DD-PBE0 on HSE06 geometries gives Pd on Si's site in 4H-SiC (P63mc) (4H polytype, charge -2, spin 1, on the hexagonal site of Si, about C3v symmetry, nucleus: Si with 4 C at 1.83 to 1.90 Å, 3.07 Å from the atom with the most spin, mean of 6 alike) (remark: the ground state is unsure; the isotropic part lacks core polarization) an isotropic ²⁹Si hyperfine coupling a of 1.03 MHz and an axial ²⁹Si hyperfine coupling b (A∥ = a + 2b) of -0.26 MHz.